Task: estimate the Boltzmann equation in r2SCAN+rVV10 result for trigonal InSiSe₃ (P3̄1m).
Answer: share of the lattice thermal conductivity that is tunnelling between modes at 300 K by the Boltzmann equation in r2SCAN 3.60 %, ratio of the lattice thermal conductivity in r2SCAN with dispersion forces at 300 K in the best direction to that in the worst 2.82, lattice thermal conductivity in its worst direction at 300 K by the Boltzmann equation in r2SCAN 1.51 W/(m K), mean width of the phonons, as a share of their frequency, in r2SCAN with dispersion forces at 300 K 1.8 % and mean lattice thermal conductivity at 300 K by the Boltzmann equation in r2SCAN 3.33 W/(m K)

Task: estimate the Boltzmann equation in r2SCAN result for BeCdGe2P4 (I-4).
Answer: share of the lattice thermal conductivity that is tunnelling between modes at 300 K by the Boltzmann equation in r2SCAN 0.28 %, ratio of the best direction's lattice thermal conductivity to the worst's at 300 K by the Boltzmann equation in r2SCAN 1.22, lattice thermal conductivity in its worst direction at 300 K by the Boltzmann equation in r2SCAN 17.59 W/(m K), mean width of the phonons, as a share of their frequency, at 300 K by the Boltzmann equation in r2SCAN 0.47 % and mean lattice thermal conductivity in r2SCAN at 300 K 20.17 W/(m K)

Task: estimate the Boltzmann equation in r2SCAN result for orthorhombic AlCuSeS (I2₁2₁2₁).
Answer: share of the lattice thermal conductivity that is tunnelling between modes at 300 K by the Boltzmann equation in r2SCAN 2.38 %, ratio of the best direction's lattice thermal conductivity to the worst's at 300 K by the Boltzmann equation in r2SCAN 1.05, lattice thermal conductivity in its worst direction at 300 K by the Boltzmann equation in r2SCAN 4.97 W/(m K), mean width of the phonons, as a share of their frequency, at 300 K by the Boltzmann equation in r2SCAN 2.72 % and mean lattice thermal conductivity at 300 K by the Boltzmann equation in r2SCAN 5.12 W/(m K)

Task: estimate the Boltzmann equation in r2SCAN+rVV10 result for YSbSe3 (P21/m).
Answer: share of the lattice thermal conductivity that is tunnelling between modes at 300 K by the Boltzmann equation in r2SCAN 3.51 % and mean width of the phonons, as a share of their frequency, at 300 K by the Boltzmann equation in r2SCAN 1.41 %

Task: estimate the Boltzmann equation in r2SCAN result for ilmenite-type sodium niobate.
Answer: share of the lattice thermal conductivity that is tunnelling between modes at 300 K by the Boltzmann equation in r2SCAN 7.47 %, ratio of the lattice thermal conductivity in r2SCAN with dispersion forces at 300 K in the best direction to that in the worst 2.11, lattice thermal conductivity in r2SCAN with dispersion forces at 300 K in the worst direction 2.89 W/(m K), mean width of the phonons, as a share of their frequency, in r2SCAN with dispersion forces at 300 K 2.62 % and mean lattice thermal conductivity in r2SCAN (with dispersion forces for layers and chains) at 300 K 5.02 W/(m K)

Task: estimate the Boltzmann equation in r2SCAN+rVV10 result for orthorhombic CeBa₃S₇ (Imm2).
Answer: share of the lattice thermal conductivity that is tunnelling between modes at 300 K by the Boltzmann equation in r2SCAN 4.81 %, ratio of the best direction's lattice thermal conductivity to the worst's at 300 K by the Boltzmann equation in r2SCAN 1.43, lattice thermal conductivity in its worst direction at 300 K by the Boltzmann equation in r2SCAN 1.87 W/(m K), mean width of the phonons, as a share of their frequency, at 300 K by the Boltzmann equation in r2SCAN 1.88 % and mean lattice thermal conductivity at 300 K by the Boltzmann equation in r2SCAN 2.33 W/(m K)

Task: estimate the Boltzmann equation in r2SCAN result for BiGaTeO6 (P312).
Answer: share of the lattice thermal conductivity that is tunnelling between modes at 300 K by the Boltzmann equation in r2SCAN 4.48 %, ratio of the best direction's lattice thermal conductivity to the worst's at 300 K by the Boltzmann equation in r2SCAN 1.27, lattice thermal conductivity in its worst direction at 300 K by the Boltzmann equation in r2SCAN 4.71 W/(m K), mean width of the phonons, as a share of their frequency, at 300 K by the Boltzmann equation in r2SCAN 1.64 %, mean lattice thermal conductivity at 300 K by the Boltzmann equation in r2SCAN 5.54 W/(m K) and mean lattice thermal conductivity in r2SCAN at 300 K in grains of 20 nm 2.76 W/(m K)

Task: estimate the Boltzmann equation in r2SCAN+D4 result for alpha-mercurous molybdate.
Answer: share of the lattice thermal conductivity that is tunnelling between modes at 300 K by the Boltzmann equation in r2SCAN 8.92 %, mean lattice thermal conductivity at 300 K by the Boltzmann equation in r2SCAN 2.05 W/(m K), mean width of the phonons, as a share of their frequency, in r2SCAN with dispersion forces at 300 K 3.4 %, lattice thermal conductivity in its worst direction at 300 K by the Boltzmann equation in r2SCAN 0.87 W/(m K) and ratio of the lattice thermal conductivity in r2SCAN with dispersion forces at 300 K in the best direction to that in the worst 4.3

Q: What does Boltzmann equation in r2SCAN give for chalcopyrite SnMgAs₂?
A: The share of the lattice thermal conductivity that is tunnelling between modes at 300 K by the Boltzmann equation in r2SCAN is 0.86 %, the ratio of the lattice thermal conductivity in r2SCAN at 300 K in the best direction to that in the worst is 1.06, the lattice thermal conductivity in r2SCAN at 300 K in the worst direction is 13.71 W/(m K), the mean width of the phonons, as a share of their frequency, in r2SCAN at 300 K is 0.7 % and the mean lattice thermal conductivity at 300 K by the Boltzmann equation in r2SCAN is 13.96 W/(m K).

Task: estimate the Boltzmann equation in r2SCAN result for chalcopyrite lithium aluminum telluride.
Answer: share of the lattice thermal conductivity that is tunnelling between modes at 300 K by the Boltzmann equation in r2SCAN 1.32 %, ratio of the best direction's lattice thermal conductivity to the worst's at 300 K by the Boltzmann equation in r2SCAN 1.34, lattice thermal conductivity in r2SCAN at 300 K in the worst direction 6.39 W/(m K), mean width of the phonons, as a share of their frequency, at 300 K by the Boltzmann equation in r2SCAN 1.13 % and mean lattice thermal conductivity at 300 K by the Boltzmann equation in r2SCAN 7.12 W/(m K)

Q: What does Boltzmann equation in r2SCAN give for monoclinic TiMnCa₂O₆ (P2₁/c)?
A: The share of the lattice thermal conductivity that is tunnelling between modes at 300 K by the Boltzmann equation in r2SCAN is 13.58 % and the mean width of the phonons, as a share of their frequency, at 300 K by the Boltzmann equation in r2SCAN is 2.11 %.

Task: estimate the Boltzmann equation in r2SCAN+rVV10 result for orthorhombic TaBa₃P₃O (Pnma).
Answer: share of the lattice thermal conductivity that is tunnelling between modes at 300 K by the Boltzmann equation in r2SCAN 5.57 %, ratio of the best direction's lattice thermal conductivity to the worst's at 300 K by the Boltzmann equation in r2SCAN 1.53, lattice thermal conductivity in its worst direction at 300 K by the Boltzmann equation in r2SCAN 1.79 W/(m K), mean width of the phonons, as a share of their frequency, at 300 K by the Boltzmann equation in r2SCAN 2.13 % and mean lattice thermal conductivity at 300 K by the Boltzmann equation in r2SCAN 2.33 W/(m K)

Q: What does Boltzmann equation in r2SCAN+rVV10 give for Al4SiC4 (P63mc)?
A: The share of the lattice thermal conductivity that is tunnelling between modes at 300 K by the Boltzmann equation in r2SCAN is 1.00 %, the ratio of the best direction's lattice thermal conductivity to the worst's at 300 K by the Boltzmann equation in r2SCAN is 1.62, the lattice thermal conductivity in its worst direction at 300 K by the Boltzmann equation in r2SCAN is 20.79 W/(m K), the mean width of the phonons, as a share of their frequency, at 300 K by the Boltzmann equation in r2SCAN is 0.90 % and the mean lattice thermal conductivity in r2SCAN with dispersion forces at 300 K is 29.33 W/(m K).

Task: estimate the Boltzmann equation in r2SCAN result for orthorhombic Cd₂MgO₃ (Cmc2₁).
Answer: share of the lattice thermal conductivity that is tunnelling between modes at 300 K by the Boltzmann equation in r2SCAN 1.76 %, ratio of the best direction's lattice thermal conductivity to the worst's at 300 K by the Boltzmann equation in r2SCAN 1.66, lattice thermal conductivity in its worst direction at 300 K by the Boltzmann equation in r2SCAN 6.68 W/(m K), mean width of the phonons, as a share of their frequency, at 300 K by the Boltzmann equation in r2SCAN 1.30 % and mean lattice thermal conductivity at 300 K by the Boltzmann equation in r2SCAN 8.68 W/(m K)

Q: What does Boltzmann equation in r2SCAN+rVV10 give for orthorhombic MnCa₂As₂ (Ibam)?
A: The share of the lattice thermal conductivity that is tunnelling between modes at 300 K by the Boltzmann equation in r2SCAN is 4.77 % and the mean width of the phonons, as a share of their frequency, at 300 K by the Boltzmann equation in r2SCAN is 1.47 %.

Task: estimate the Boltzmann equation in r2SCAN result for tetragonal In₂Ba₃O₆ (I4/mmm).
Answer: share of the lattice thermal conductivity that is tunnelling between modes at 300 K by the Boltzmann equation in r2SCAN 15.00 %, ratio of the best direction's lattice thermal conductivity to the worst's at 300 K by the Boltzmann equation in r2SCAN 1.38, lattice thermal conductivity in its worst direction at 300 K by the Boltzmann equation in r2SCAN 1.89 W/(m K), mean width of the phonons, as a share of their frequency, at 300 K by the Boltzmann equation in r2SCAN 5.60 % and mean lattice thermal conductivity in r2SCAN at 300 K 2.37 W/(m K)